First-principles data

formula & symmetry & case & method & V/N [Å^3/atom] \\
\hline
rhombohedral scandium cadmium indium oxide (ScCdInO$_{4}$) & R3m & at 7.5 GPa & DFT (PBEsol) & 13.1 \\